Calculations on the aqueous cleavage of the In-O bond of In(OH)2(H2O)-OIn(OH)2(H2O) (a cluster model of In2O3) by Cl⁻ (3 further explicit waters, etchant at 1 mol/L, a path on which the metal first binds the new group) with LC-ωPBE-D3(BJ)/SMD//B3LYP-D4 (remark: this method missed its lab check; a structure keeps a stray imaginary mode; includes the metal's uptake of water; the metal may hold too few waters; forms with a further bridge, which can be much lower, were left out) yield a ΔG(separated reactants → product complex) at 25 °C of -27.5 kJ mol⁻¹.
With DFT-PBEsol, we obtain for the band of the Si-O stretch of OH bonded to Si (mixed with the motion of the slab's own bonds; bend of OH bonded to Si; the higher in wavenumber of 2 such; 2 modes per cell) at the reacting site after the step O-MoCl4* + N2H4 → O-MoCl3(NHNH2)* + HCl (earlier: MoCl5 binds at O-H and loses Cl as HCl) on hydroxylated α-cristobalite SiO2(101) (single silanols, 4.9 OH/nm²) (1.6 nm² surface cell) (remark: the product may have lower forms) a bond length averaged over the stretching bonds of 1.626 angstrom.
Calculations on an ordered monolayer of the thiol C10H5F17S (R-SH → RS* + H*, R = 1H,1H,2H,2H-perfluorodecyl, H* on a surface anion) on clean MgO(100) with r2SCAN+rVV10 on rev-vdW-DF2 geometries (remark: not checked against measurements; a small difference, which magnifies errors; at one density or more, protons moved, so the layer isn't quite the equation's product) yield a ΔE per added molecule (2.84 → 3.25 molecules/nm², ΔE < 0 favorable) of -1.6 eV and a ΔE per added molecule (3.25 → 3.79 molecules/nm², ΔE < 0 favorable) of -2.3 eV.
Calculations on the gas-phase DI process e⁻ + MoF5(SH) → 2e⁻ + MoF5⁺ + SH with CCSD(T)//ωB97X-D3(BJ) (remark: not checked against measurements; some of this molecule's thresholds have a large triples correction) yield a thermochemical threshold E_th(0 K) of 11.42 eV.
Calculations on a C atom (bonded to H, C and S; one of 2 alike) of intact adsorbed thiophene on bare anatase TiO2(101) (coverage 0.86 per nm²) with HSE06 ΔSCF on r2SCAN+rVV10 geometries (remark: its lab check passed, but had no case like this) yield a C 1s binding energy (referenced to the vacuum level of the adsorbate-free surface, calibrated to one measured line) of 290.33 eV.
Calculations on an O atom (bonded to 3 Ga; 3.03 Å from the defect) at an O vacancy holding two H (charge +2; as one H on metal and a hydroxyl; the missing O was bonded to 3 Ga; nearest metals Ga at 1.8 Å, Ga at 1.8 Å, Ga at 2.3 Å, Ga at 2.9 Å and Ga at 3.3 Å) in amorphous form of Ga2O3 with DFT-r2SCAN (remark: such values missed their lab check; a learned potential made the glass) yield a C_Q (e²qQ/h) of ¹⁷O of 5.51 MHz and a quadrupolar asymmetry parameter η_Q of 0.38.
Calculations on the band of the bend of OH bonded to two Al (the 4th highest in wavenumber of 4 such; one mode per cell) at the reacting site after the step O-H* + MoCl5 → O-MoCl4* + HCl on hydroxyl-covered (0001) face of alpha-Al2O3 with 15.3 bridged OH groups/nm² (1.4 nm² surface cell) with DFT-PBEsol (remark: not checked against measurements; the product may have lower forms) yield an absolute IR intensity A per cell (E-field perpendicular to the surface) of 16 km/mol.
Calculations on a Zn atom (neighbours O at 1.92, 1.97 and 2.14 Å; H at 1.61 Å; nearest metal Ga at 2.97 Å; 1.61 Å from the defect) at an O vacancy holding one H (charge -1; as H on metal; the missing O was bonded to 1 In, 1 Ga and 1 Zn; nearest metals Ga at 1.5 Å, Zn at 1.9 Å, In at 2.0 Å, Zn at 3.4 Å and Zn at 3.7 Å) in non-crystalline In–Ga–Zn oxide with [In]:[Ga]:[Zn] = 2:1:2 with DFT-r2SCAN (remark: not checked against measurements; a learned potential made the glass; it may ionize in a larger cell; metals trap two of the electrons, and in HSE06 such forms are almost never as stable as charge +1; without the cell's charged background, about 0.2 eV higher per unit of positive charge; with the core hole its sign may differ) yield a Zn 1s XPS binding energy shift (initial-state approximation) referenced to the mean of all Zn sites in the defect-free film of 0.66 eV and an initial-state Zn 1s core-level binding energy shift relative to the same atom in the defect-free structure of 0.70 eV.
Calculations on substitutional B on Si sites at the CoSi(001)/TiN(111) interface (B20 CoSi, N-terminated TiN) (1 solute per 1.15 nm², 6:15 surface unit cell match, twist angle 0°, TiN strain 1.5% and -2.4%) with DFT-PBEsol (remark: the same calculation in r2SCAN missed its lab check; an idealized interface, with no sites tried inside the TiN; the interface was relaxed in a higher electronic state) yield a change in ideal work of separation per segregant atom, Rice-Wang thermodynamic model, segregant on the TiN fracture surface (negative if embrittling) of -0.70 eV.
With HSE06 on r2SCAN geometries, we obtain for an O atom (bonded to 3 Ga; 3.73 Å from the defect) at interstitial H (charge -1; as a hydroxyl; nearest metals Ga at 2.5 Å, Ga at 2.6 Å, In at 2.6 Å, Ga at 2.8 Å and In at 2.8 Å) in amorphous In-Ga oxide (In:Ga = 1:2) (remark: such values missed their lab check; a learned potential made the glass; metals trap two of the electrons, and in HSE06 such forms are almost never as stable as charge +1; includes a lasting rearrangement of the glass) a C_Q (e²qQ/h) of ¹⁷O of 4.98 MHz.
Calculations on Ga on As's site next to Ga on As's site in zinc-blende GaAs (F-43m) (charge -1, spin 1/2, about C1 symmetry, nucleus: Ga with 4 As at 2.44 to 2.46 Å, 6.13 Å from the atom with the most spin) with r2SCAN on HSE06 geometries (remark: sensitive to the k-mesh; the isotropic part lacks core polarization; in a test radical the isotropic part was over 25% off the all-electron value) yield a gallium-69 contact hyperfine constant of 53.8 MHz and an anisotropic part (A∥ − a_iso)/2 of the ⁶⁹Ga hyperfine interaction of 10.7 MHz.
Calculations on Al at the Ir(111)/bilayer graphene coincidence interface (substitution on the most open Ir site at one solute atom per 0.83 nm², 13:16 surface-cell supercell, twisted 13.9°, graphene strained by -0.5% and -0.5%) with r2SCAN+rVV10 (remark: not checked against measurements; an idealized interface, with no sites tried inside the graphene) yield an E_seg vs. substitutional solute in bulk Ir (E_seg < 0: segregation favored) of -0.46 eV.
With r2SCAN with HSE06 band edges, we obtain for the point defect Pt_Ga in gallium aluminum arsenide Ga7AlAs8 (F-43m) (ordered alloy, Wyckoff position 4a, coordinated by 4 As at an average distance of 2.46 Å) (remark: spin-orbit coupling matters here, and is left out; less sure for a partly filled d or f shell) a (0/1−) level relative to the valence band maximum of 0.82 eV and a (0/1−) level's depth below the conduction band minimum of 0.66 eV.
With optB88-vdW//rev-vdW-DF2, we obtain for SiBr2Cl* → SiBrCl* + Br* on the Mo/Si-terminated (110) surface of tetragonal MoSi2 (remark: the same calculation in rev-vdW-DF2 missed its lab check) an activation energy from the adsorbed reactant of 0.19 eV.
Calculations on a C₃≡Si• defect near the nitrided SiO2/4H-SiC interface on the (0001) and (000-1) faces (0.7 Å into the 4H-SiC from interface 1, the Si face, (0001), of 4H-SiC against nitrided SiO2, total charge 0, reaction: Si-H + HF → Si-F + H2) with RPBE + transition-state theory with a kT/h prefactor (remark: one path at one site in one model; the products have a lower arrangement; not checked against measurements) yield a log10(k_reverse [s⁻¹]) at 125 °C, incl. ZPE of -19.2 and a log10(k_reverse [s⁻¹]) at 400 °C, incl. ZPE of -5.8.
With DFT-PBEsol, we obtain for the band of the bend of OH bonded to Ga and Hf (the higher in wavenumber of 2 such; one mode per cell) at the reacting site after the step O-H* + HfCl4 → O-HfCl3* + HCl on amorphous InGaZnO4 surface with 6.9 OH groups per nm² (1.2 nm² surface cell) (remark: not checked against measurements; one small patch, and a learned potential made the glass; the product may have lower forms; rough, from few k-points) an I_IR per cell (in-plane, x + y) of 290 km/mol.
With r2SCAN ΔSCF, we obtain for a Ga atom (with a share of the trapped electrons; neighbours O at 1.85, 1.87 and 1.96 Å; nearest metal In at 2.70 Å; 1.87 Å from the defect) at an O vacancy holding one H (charge -1; as H on metal; the missing O was bonded to 3 In and 1 Ga; nearest metals In at 1.8 Å, Ga at 1.9 Å, In at 2.4 Å, In at 2.8 Å and In at 3.4 Å) in non-crystalline In–Ga–Zn oxide with [In]:[Ga]:[Zn] = 10:1:1 (remark: not checked against measurements; a learned potential made the glass; it may ionize in a larger cell; metals trap two of the electrons, and in HSE06 such forms are almost never as stable as charge +1; without the cell's charged background, about 0.2 eV higher per unit of positive charge) a ΔBE(Ga 2p) relative to the Ga mean in the defect-free film of -0.55 eV.
With DFT-PBEsol, we obtain for Sb solute substituting for Al at the 60° dislocation with Burgers vector 1/2⟨110⟩ in Al (Fm-3m) (1/2⟨110⟩(111) slip system, dislocation line along ⟨110⟩, one defect every 8.5 Å along the dislocation) a bulk value of the shortest Sb bond length of 2.90 angstrom and a net charge on the antimony atom from Löwdin population analysis, in the bulk of 0.33 e.
With DFT-r2SCAN, we obtain for In at the Mo/β-Si3N4 coincidence phase boundary, (110) plane of Mo against (0001) plane of β-Si3N4 (minimum-energy site, areal solute density 1/1.05 nm⁻², commensurate 15:2 surface cells, θ = 19.5°, ε(Si3N4) = 3.6%, 1.5%) (remark: an idealized interface, with no sites tried inside the Si3N4) a closest In-Mo separation at the solute atom of 2.73 angstrom, a closest In-N separation at the solute atom of 2.84 angstrom, a closest In-Si separation at the solute atom of 3.15 angstrom, an In solute charge from Bader analysis of 0.18 e, a magnetic moment of the In solute (Hirshfeld) of 0.00 μ_B and a site volume of the In solute from Voronoi tessellation of 18.5 Å^3.
With r2SCAN+rVV10, we obtain for the reaction B-O + H2S → B-SH + H-O of one molecule with one B-O bond in Si28B6P4O75 model of BPSG with three B and two P for every 14 Si (one representative bond, r = 1.36 Å, attacked atom B (neighbors O ×3), leaving atom O (neighbors B ×1, Si ×1, bond angle 137°)) (remark: barely checked against measurements; the glass is a bond-switching model; probably about 0.2 eV too low, to judge by coupled cluster on molecules; the attacked bond doesn't fully break) an energy of the transition state with respect to the separated reactants (free molecule and glass) of 1.82 eV and a barrier to reaction from the molecule's energetically most favourable state beside the bond of 1.77 eV.
With DFT-r2SCAN, we obtain for the 9 non-hydroxyl O atoms (those within 4 Å of the defect) at interstitial H (charge -1; as a hydroxyl; nearest metals Zn at 2.3 Å, In at 2.5 Å, In at 2.7 Å, In at 2.8 Å and In at 2.9 Å) in amorphous In-Zn oxide (In:Zn = 2:1) (remark: not checked against measurements; a learned potential made the glass; it may ionize in a larger cell; metals trap two of the electrons, and in HSE06 such forms are almost never as stable as charge +1; without the cell's charged background, about 0.2 eV higher per unit of positive charge) an average initial-state O 1s BE shift vs. the same atoms in the defect-free cell of -0.21 eV.
Calculations on a regular Ge-Ge bond with 2 added F atoms near the GeO2/Ge(001) interface (at a depth of 1.1 Å in the Ge from interface 1) with DFT-HSE06 (remark: one site in one model; this method missed its lab check) yield a Fermi contact coupling of 73Ge at the atom carrying the most spin, charge state +1 of -151.0 MHz.
Calculations on the gas-phase abstraction Cu(dmap)2 + H → Cu(CH3N(CH3)CH2C(CH3)O)(dmap) + H2 (dmap: 1-dimethylamino-2-propoxide) with PW6B95-D3(BJ)//ωB97X-D3(BJ) (remark: the same calculation in ωB97M-V missed its lab check on activation energies; spin-contaminated) yield an activation enthalpy at 298 K relative to the separated reactants on the singlet surface of -6.8 kJ mol⁻¹.
Calculations on the point defect W_Ge in rutile GeO2 (P42/mnm) with r2SCAN with HSE06 band edges (remark: spin-orbit coupling matters here, and is left out; less sure for a partly filled d or f shell; the host's gap may be too narrow) yield a (2+/1+) level relative to the valence band maximum of 1.62 eV and a (2+/1+) level's depth below the conduction band minimum of 2.14 eV.
Calculations on hydrogen interstitial defect in amorphous In-Hf-Zn oxide of metal composition In:Hf:Zn = 3:1:2 (charge state -1, H bonded to two Zn atoms (1.58 and 1.75 Å), closest O 2.44 Å away from H) with DFT-r2SCAN (remark: a learned potential made the glass; this method's wavenumbers just missed their lab check) yield a largest harmonic wavenumber of the hydrogen vibrations of 1725 1/cm and a QTAIM charge of H of -0.40 e.
Calculations on a C_Si-C_Si pair in beta-Si3N4 (total spin moment of 0 μB in the -2 charge state and 1 μB in the -3 charge state, with a metastable structure in the -2 charge state) with HISS (remark: it has rearranged away from the named sites; one charge is never the lowest (negative U); such values missed their lab check) yield a vertical PL energy, conduction band electron captured by the defect at q = -2 of 0.48 eV, a vertical optical ionization energy, electron to the conduction band, initial charge state -3 of 4.42 eV, a vertical photoluminescence energy for hole capture at charge -3 of 2.21 eV and an optical ionization energy (vertical) for hole detrapping from charge -2 of 6.15 eV.
Calculations on the reaction Ir(CH2CHCH2)(CO)3(g) + 19/2 O3(g) → Ir(s) + 6 CO2(g) + 2 H2(g) + 19/2 O2(g) + 1/2 H2O(g) with r2SCAN+rVV10//rev-vdW-DF2 (remark: this method missed its lab check, putting depositions too far uphill) yield an E_elec(products) − E_elec(reactants) of -37.69 eV, a thermodynamic driving force as ΔG of reaction at 200 °C, each gas at 1 bar of -42.41 eV, a thermodynamic driving force as ΔG of reaction at 300 °C, each gas at 1 bar of -43.36 eV and a thermodynamic driving force as ΔG of reaction at 400 °C, each gas at 1 bar of -44.30 eV.
With DFT-PBEsol, we obtain for an adsorbed Co monomer on Rh(111) stretched biaxially by 1.5% a nearest Rh neighbor distance in the transition-state geometry of the most favorable hop of 2.27 angstrom, a height above the topmost atom of the clean surface at the saddle point of the lowest-barrier hop of 1.71 angstrom, a Bader charge at the transition state for the most favourable hop of 0.30 e and a magnitude of the adatom's Hirshfeld spin moment at the transition state of the lowest-barrier hop of 2.17 μ_B.
With PBEsol on HSE06 geometries, we obtain for a F_O-F_O pair in ferroelectric orthorhombic HfO2 (charge -1, spin 1/2, on the O site with 3 Hf at a mean 2.10 Å and the O site with 4 Hf at a mean 2.18 Å, about C1 symmetry, nucleus: O with 3 Hf at 2.02 to 2.18 Å, 2.18 Å from the atom with the most spin) (remark: this charge is never the stable one; the electron may be partly the host's own) a ¹⁷O hyperfine coupling (A_xx + A_yy + A_zz)/3 of -10.8 MHz, a ¹⁷O anisotropic HFCC A_aniso (A∥ = A_iso + 2A_aniso) of -3.05 MHz, an e²qQ/h for ¹⁷O of 1.58 MHz and an integrated spin magnetization in the atom's Voronoi volume of 0.047 electrons.
With DFT-PBEsol, we obtain for atomic F_ads on the (111) face of Co (Fm-3m) (surface: vicinal (332) (unreconstructed), step: B (close-packed, triangular microfacet), terrace width: 11.3 Å, coverage: 1 F/7.3 Å of step, site: mid-terrace hcp hollow, coordination: 3 Co_terrace) a Δz above the unrelaxed top layer of the terrace of 1.43 angstrom and a d_min(F-Co) of 2.03 angstrom.
Calculations on the V_N + 2H defect close to the Al2O3/GaN(0001) interface (depth 1.5 Å in the GaN, Ga-polar (0001) face against Al2O3, interface 1) with DFT-r2SCAN (remark: one site in one model; one charge is only metastable; the same calculation in HSE06 missed its lab check) yield a defect transition level (+1/0) above E_V of GaN of 2.52 eV and a defect transition level (-1/-2) above E_V of GaN of 3.21 eV.
Calculations on a slab model of the orthorhombic Pca21 HfO2 (010) surface (free-standing, 6 cation layers) (polar axis c, 2×1 cell, bare, doped with 2 La for Hf and 1 O vacancy per 53 Å² cell, dopants in the second cation layer at the face with the higher vacuum level before doping) with PBEsol on r2SCAN+rVV10 geometries (remark: not checked against measurements) yield a ΔE_sol(La) (hex. La2O3 in, monoclinic HfO2 out) of -0.513 eV per La and a ΔE_vac(doped) − ΔE_vac(undoped), both taken as the originally higher-E_vac face minus the originally lower one of -0.42 eV.